First-principles data

Crystal & Case & Functional & Remark & Result \\
\hline
initially bare wurtzite ZnO(10-10) after substitution of 6.0 O/nm² by S & reaction O(surface) + H2S(g) → S(surface) + H2O(g), cell area 1.34 nm² & rev-vdW-DF2//r²SCAN+rVV10 & not checked against measurements & average reaction energy from zero to this coverage -0.90 eV; average reaction energy from 4.5 per nm² to this coverage -0.63 eV \\
the reaction Ni(PF3)* → Ni* + PF3* on Ni/Si-terminated NiSi(111) & - & harmonic transition-state theory on rev-vdW-DF2 & this method missed its lab check on barriers & 200 °C forward rate constant, log10(k/s⁻¹) 2.6; 300 °C forward rate constant, log10(k/s⁻¹) 4.3; 400 °C forward rate constant, log10(k/s⁻¹) 5.6; log10 of the reverse reaction rate per site in s⁻¹ at unit coverages and 300 °C 11.5 \\